Computed values

At the scalar-relativistic MP2 level, a free pair of neutral zirconium and thallium atoms (lowest-lying state found, classical elastic scattering, repulsive part of the interaction, vs. relative kinetic energy) (remark: not checked against measurements; less sure, as one determinant describes the pair poorly) shows an elastic momentum-transfer cross section Qm at 100 eV of 5.63 Å².
At the CCSD(T)//ωB97X-D3(BJ) level, the gas-phase ion-pair formation e⁻ + AlMe2(NH3) → AlMe2⁻ + NH3⁺ + e⁻ (remark: not checked against measurements) shows a thermodynamic threshold (T = 0 K) of 10.02 eV.
At the harmonic transition-state theory on r2SCAN+rVV10//rev-vdW-DF2 level, SiO* → O* + Si* on Al-terminated θ-CuAl₂(001) (remark: the same calculation in rev-vdW-DF2 missed its lab check on barriers) shows a log10 k_fwd (s⁻¹) at 200 °C of 7.4, a log10 k_fwd (s⁻¹) at 300 °C of 8.4, a log10 k_fwd (s⁻¹) at 400 °C of 9.1, a base-10 logarithm of the per-site reverse rate constant in s⁻¹ at 300 °C and unit coverages of -3.8 and a log10 of the reaction probability per incident gas molecule at 300 °C of 0.0.
At the HSE06 (relaxed in HSE06) level, O_i in a-Ga₂O₃ (at a site where it relaxes in charge state 0 to a peroxide ion, with O–Ga bonds of 1.88 and 2.08 Å on one O and 1.88 and 2.01 Å on the other) (remark: a learned potential made the glass; not checked against measurements, and a related check on crystals missed; one site in one model; a lower form of another sort isn't counted) shows an Ec − ε(−1/0) of 1.50 eV, an Ec − ε(−2/−1) of 2.35 eV, an ε(−1/0) − Ev of 2.20 eV and an ε(−2/−1) − Ev of 1.35 eV.
At the transition-state theory on rev-vdW-DF2//r2SCAN+rVV10 (no better than guessing on published processes) level, the initial uptake of W(CO)6 after the inhibitor butanethiol (100 Pa; a full layer wherever it stays) on uncovered TiN(100) compared with amorphous SiO₂ having an OH density of 4.1 nm⁻² (p_precursor = 10 Pa) (remark: this method missed its lab check on sticking probabilities; first steps on ideal surfaces, not a film's selectivity; one patch of a glass that a learned potential made; the slab has a lower form; this approach missed its lab check on selectivity; uptake on TiN(100) may be too low) shows a log10 of the uptake rate on TiN(100) over that on SiO₂ at 150 °C of -53.9, a log10 of the uptake rate on TiN(100) over that on SiO₂ at 250 °C of -43.9 and a log10 of the uptake rate on TiN(100) over that on SiO₂ at 350 °C of -37.1.
According to r2SCAN+rVV10, AlMe2Cl adsorbed on GaN(10-10), with one OH on each top Ga and one H on each top N (undissociated, 1.01 molecules/nm²) has a shortest bond from adsorbate Al to surface O of 1.86 angstrom, an O-H(surf)···Cl hydrogen bond length (shortest, H···Cl) of 2.34 angstrom, a largest Al-Cl bond length change upon adsorption of 0.115 angstrom and a largest Al-C bond length change upon adsorption of 0.027 angstrom.
According to HSE06-D3(BJ)//r2SCAN+rVV10, the reaction SiH2Cl* → SiH2* + Cl* (decomposition of an adsorbed fragment; the group's Cl moves to a surface Si atom that is three or more bonds from its site, and its Si atom bonds to a surface Si atom that is two bonds from its site) at the two atoms of one dimer (Si-SiH2Cl and Ge-Cl) on Si(001)-(2×1) with no spectator adsorbates around the reaction site (in-plane supercell area 2.36 nm²) (remark: not checked against measurements) has an energy of reaction to the product, lowest-energy site found of -0.77 eV.
At the HSE06 on r2SCAN geometries level, an O atom (bonded to 2 Ga and 1 Zn; 2.80 Å from the defect) at an O vacancy (charge +2; the missing O was bonded to 1 Ga and 2 Zn; nearest metals Zn at 2.2 Å, Zn at 2.4 Å, Ga at 2.5 Å, Ga at 2.7 Å and Ga at 2.7 Å) in amorphous InGaZnO4 (cooled at 270 K/ps) (remark: such values missed their lab check; a learned potential made the glass; includes a lasting rearrangement of the glass) shows a ¹⁷O quadrupolar coupling constant C_Q of 5.56 MHz.
At the RPBE level, B_Si substitutional defect at the coincidence-site interface of B20-type CoSi(001) and Ti-terminated TiN(111) (A = 1.15 nm² per solute, coincidence lattice of 6:15 surface meshes, azimuthal rotation 0°, TiN strained by 1.5% and -2.4%) (remark: the same calculation in r2SCAN missed its lab check; an idealized interface, with no sites tried inside the TiN; the interface was relaxed in a higher electronic state; the conductor would break within itself first) shows a solute-induced change in the work of separation per solute atom in the Rice-Wang model, solute on the CoSi side after fracture (negative = embrittling) of 0.83 eV.
At the ωB97M-V/SMD//B3LYP-D4 level, the second intermediate in the aqueous cleavage of the B-N bond of B(OH)2-NHBH2 (a cluster model of boron nitride) by HF with H3O⁺ (3 further explicit waters, etchant at 1 mol/L, its parts already together, associative path; at this point: adduct) shows a Wiberg index of the scissile B–N bond to the leaving group of 0.82, an intrinsic atomic orbital partial charge on the central boron atom of 0.95 e, an IAO-derived partial atomic charge on the N being displaced of -0.82 e and a Wiberg bond index of the newly formed B–F bond of 0.74.
According to PBEsol ΔSCF on r2SCAN+rVV10 geometries, a C atom (in C3H6O; bonded to O and 2 C, and to C of the surface) of reacted acetone (turned into C4H9O (with CH3 from the slab, on Si)) on TMS-functionalized α-cristobalite SiO₂(101) with 2.4 O-TMS and 2.4 OH per nm² (adsorbed at an areal density of 0.61/nm²) (remark: not checked against measurements; one of several forms of this termination; other products may be lower) has a core-level C 1s binding-energy shift (relative to C bonded to O and 2 C in gaseous acetone) of -2.47 eV.
According to ωB97M-V/SMD//B3LYP-D4 with 12 explicit outer waters, the acid dissociation C₅H₈NO₄⁻ ⇌ C₅H₇NO₄²⁻ + H⁺ in aqueous solution (ligand, in any protonation state: L-glutamate) (remark: the method's mean absolute error on like measurements is 1.1 log units) has a dissociation constant (pKa, 25 °C) of 9.7 and a standard free energy of reaction (ΔG°_r, 25 °C) of 55.2 kJ mol⁻¹.
According to r2SCAN + T-matrix and Boltzmann transport, a substitutional Ta impurity at the Al site in AlN (N_defect = 1e20 cm^-3, charge state +2, free-carrier scattering omitted) (remark: this method missed its lab check on dopants that give free carriers) has an average defect scattering rate of 2 THz phonons from mass contrast alone of 6.8 ns⁻¹, an average defect scattering rate of 3 THz phonons from mass contrast alone of 110 ns⁻¹, an average defect scattering rate of 4 THz phonons from mass contrast alone of 560 ns⁻¹, an average defect scattering rate of 6 THz phonons from mass contrast alone of 90 ns⁻¹, an average defect scattering rate of 8 THz phonons from mass contrast alone of 56 ns⁻¹ and an average defect scattering rate of 12 THz phonons from mass contrast alone of 76 ns⁻¹.
According to PBEsol on HSE06 geometries, a substitutional Cl impurity at the O site in monoclinic ZrO₂ (P2₁/c) (charge +2, spin 1/2, on the O site with 3 Zr at a mean 2.09 Å, about C1 symmetry, nucleus: Zr with 6 O at 2.03 to 2.20 Å and 1 Cl at 2.48 Å, 4.2 Å from the atom with the most spin) (remark: this charge is never the stable one; the isotropic part lacks core polarization) has a Zr-91 spin-dipolar hyperfine constant A_dip (A∥ = A_iso + 2A_dip) of -0.30 MHz.
At the r2SCAN-D4//ωB97X-D3(BJ) level, the gas-phase dissociation InH2(OiPr) → InH2 + OiPr (remark: not checked against measurements) shows an energy required to break the bond at T = 0 K of 3.20 eV.
According to rev-vdW-DF2, bond cleavage in Ta(CH₃)₂Cl* yielding Ta(CH₃)₂* + Cl* on ε-TaN(101̄1) terminated by N atoms has a dTS(Ta-Cl), breaking bond of 2.89 angstrom, a magnitude of the imaginary vibrational wavenumber at the saddle point, slab kept rigid of 41 cm-1, a net QTAIM charge on the adsorbate in the transition state of 0.11 e and a ZPE correction to Ea,fwd of -0.03 eV.
At the ωB97M-V/SMD//B3LYP-D4 level, the scission of the B–O bond in the borosilicate glass model cluster B(OH)F-OSi(OH)₃ by aqueous HF₂⁻ (explicit solvation by 3 further H2O, 1 mol dm⁻³ etchant, by an associative mechanism) (remark: this method missed its lab check) shows an overall free-energy barrier ΔG‡ (25 °C, largest climb from the reactants or any earlier minimum) of 54.2 kJ mol⁻¹, a lg(k/s⁻¹) per bond from Eyring theory at 25 °C and c(etchant) = 1 mol/L of 3.3 and a log k2 (Eyring, per bond, k2 in M⁻¹ s⁻¹, 25 °C, infinite dilution) of 7.7.
According to transition-state theory on RPBE//r2SCAN+rVV10, the reaction Ga(CH3)3(g) → Ga(CH3)2* + CH3* (dissociative adsorption; Ga(CH3)2 goes to the N atom and CH3 to the Ga atom) at two bonded surface atoms (bare Ga and bare N) on clean GaN(101̄0) surface with one substitutional indium atom at the nearest like top-layer site not directly bonded to the reacting site (in-plane supercell area 1.32 nm²) (remark: r2SCAN+rVV10 missed its lab check on barriers) has a common logarithm of the barrier-crossing frequency per free site, in s⁻¹, from the gas at 1 Torr and 1100 °C of -0.2.
At the LDA level, 3L MoSe₂ (AbA-BcB-CaC) (bottom-up stacking notation, uppercase anions, clamped-ion calculation in an external out-of-plane field D/ε0 (up is positive), top-minus-bottom vacuum potential difference with the external ramp removed) (remark: not checked against measurements) shows an electrostatic potential step at D/ε0 = -2 V/nm of -3524.1 mV, an electrostatic potential step at D/ε0 = -1 V/nm of -1831.7 mV, an electrostatic potential step at D/ε0 = -0.4 V/nm of -816.1 mV, an electrostatic potential step at D/ε0 = 0 V/nm of -138.9 mV, an electrostatic potential step at D/ε0 = 0.4 V/nm of 538.2 mV and an electrostatic potential step at D/ε0 = 1 V/nm of 1553.8 mV.
At the r2SCAN+rVV10 level, Rh on W's site in free-standing monolayer 2H-WS2 (remark: such values missed their lab check) shows an ε(+1/+2) − Ev of -0.61 eV, an Ec − ε(+1/+2) of 2.58 eV, an ε(+2/+1) − E_vac of -6.56 eV, an ε(0/+1) − Ev of 0.42 eV, an Ec − ε(0/+1) of 1.55 eV and an ε(+1/0) − E_vac of -5.53 eV.
According to PBEsol, a 6-atom Ti cluster on bare TaC(100) (lowest form found, unreacted with the surface) (remark: the same calculation in r2SCAN+rVV10 missed its lab check; its magnetic state differs between methods) has an average adatom–adatom binding energy per atom of the cluster, isolated-adatom reference (positive = attractive) of 1.09 eV, a single-atom removal energy, referenced to an isolated adatom on the surface of 1.55 eV, an energy per atom above the bulk-metal reference of 0.41 eV, a per-atom atomization energy of the supported cluster, to free atoms and the bare surface of 5.41 eV, an energy to split into supported clusters of 4 and 2 atoms of 1.29 eV and an energy to split into supported clusters of 3 and 3 atoms of 2.27 eV.
According to RPBE//rev-vdW-DF2, CO adsorbed on the Al/Ir-terminated IrAl(110) surface (remark: the same calculation in rev-vdW-DF2 missed its lab check on binding energies) has a Gibbs adsorption energy within the harmonic approximation at 200 °C and 10 Pa of -0.68 eV, a Gibbs adsorption energy within the harmonic approximation at 300 °C and 10 Pa of -0.45 eV and a Gibbs adsorption energy within the harmonic approximation at 400 °C and 10 Pa of -0.22 eV.
At the optB88-vdW//rev-vdW-DF2 level, the dissociation of adsorbed BHF₂ into adsorbed BF₂ and H on Ru(0001) (remark: the same calculation in rev-vdW-DF2 missed its lab check) shows an activation energy (Ea) relative to the adsorbed reactant state of 0.01 eV and a TS energy vs. gas-phase reactant of -0.90 eV.
According to optB88-vdW//PBE0-D3(BJ), the gas-phase reaction CH3CH2I → C2H4 + HI (remark: not checked against measurements) has a reaction enthalpy at 298 K of 88.5 kJ mol⁻¹.
At the harmonic transition-state theory on RPBE//rev-vdW-DF2 level, *CCN → *CN + *C on RhSi(011) (MnP type, Si-terminated, cell axes b < a < c) shows a log10 k_fwd (s⁻¹) at 200 °C of -7.1, a log10 k_fwd (s⁻¹) at 300 °C of -3.6, a log10 k_fwd (s⁻¹) at 400 °C of -1.2 and a base-10 logarithm of the per-site reverse rate constant in s⁻¹ at 300 °C and unit coverages of -2.6.
At the LAK ΔSCF on r2SCAN geometries level, an O atom (neighbours Zn at 1.95 Å (which has 4 O), Zn at 2.01 Å (4 O), In at 2.04 Å (4 O), Zn at 2.34 Å (5 O); 3.06 Å from the defect) at an O vacancy (charge 0; the missing O was bonded to 3 In and 1 Zn; nearest metals Zn at 1.7 Å, In at 2.1 Å, In at 2.1 Å, In at 2.6 Å and In at 3.5 Å) in amorphous phase of In-Ga-Zn-O with 2:1:1 cation stoichiometry (remark: not checked against measurements; a learned potential made the glass) shows an O 1s core-level binding energy shift relative to the O average in the defect-free film of -0.06 eV.
At the r2SCAN-D4//ωB97X-D3(BJ) level, the entrance-channel complex of the gas-phase SiH₃N(CH₃)₂ + AlI₃ → SiH₂IN(CH₃)₂ + AlHI₂ exchange reaction (singlet state) (remark: not checked against measurements) shows an enthalpy minus the summed enthalpies of the isolated reactants, all at 298 K of -132.9 kJ mol⁻¹.
According to PBE0-D3(BJ)//ωB97X-D3(BJ), the gas-phase dissociative electron attachment e⁻ + guan → (CH3)2CHNCNCH(CH3)2⁻ + NMe2 (parent molecule: the neutral radical of the N,N'-diisopropyl-2-dimethylamidoguanidinato ligand) (remark: not checked against measurements) has a thermodynamic threshold (T = 0 K) of 1.17 eV.
According to LAK on r2SCAN geometries, an In atom (bonded to 5 O; 2.65 Å from the defect) at interstitial H (charge -1; as a hydroxyl; nearest metals In at 2.6 Å, In at 2.7 Å, In at 2.7 Å, In at 3.2 Å and In at 3.2 Å) in am-In₂O₃ (remark: such values missed their lab check, which had only other elements; a learned potential made the glass; it may ionize in a larger cell; metals trap two of the electrons, and in HSE06 such forms are almost never as stable as charge +1; includes a lasting rearrangement of the glass) has a ¹¹⁵In quadrupolar coupling constant C_Q of -306 MHz.
According to transition-state theory on optB88-vdW//r2SCAN+rVV10, the reaction HCOOH → O2CH* + H* (by O-H scission, with the H going to the surface's N) on clean (100) surface of TiN (1.16 nm² periodic slab, gas held at 10 Pa) (remark: r2SCAN+rVV10 missed its lab check on sticking probabilities; the product can fall back, so it assumes a further step that takes 1 s) has a log10 of the net rate per site in s⁻¹ at 150 °C, ignoring competing reactions of 4.6, a log10 of the net rate per site in s⁻¹ at 250 °C, ignoring competing reactions of 2.7, a log10 of the net rate per site in s⁻¹ at 350 °C, ignoring competing reactions of 0.1 and a log10 of the net rate per site in s⁻¹ at 450 °C, ignoring competing reactions of -1.7.
According to HSE06 on r2SCAN geometries, an O atom (bonded to 2 Ga and 1 Zn; 2.89 Å from the defect) at an O vacancy (charge 0; the missing O was bonded to 3 Ga; nearest metals Ga at 1.4 Å, Ga at 1.6 Å, Ga at 2.3 Å, Ga at 3.4 Å and Zn at 3.4 Å) in Ga-Zn-O in the amorphous phase (Ga:Zn at. ratio 2:1) (remark: such values missed their lab check; a learned potential made the glass) has a ¹⁷O quadrupolar coupling constant C_Q of 5.81 MHz.
At the r2SCAN molecular dynamics level, one impact of a neutral 25 eV He atom on HfO₂(1̄11) (monoclinic, clean surface) (incident along the normal, aimed at a point 0.1 Å from the highest Hf atom, on a line that passes 1.69 Å from O at the top and 0.10 Å from Hf 0.9 Å below the top, slab at 0 K) (remark: one trajectory, not a mean) shows a He projectile depth at deepest penetration (from the topmost host atom, positive downward) of -0.10 angstrom, a projectile–Hf distance of closest approach of 1.01 angstrom, a projectile–O distance of closest approach of 1.73 angstrom, a largest kinetic energy acquired by a recoiling O atom of the target of 0.19 eV and a largest kinetic energy acquired by a recoiling Hf atom of the target of 2.01 eV.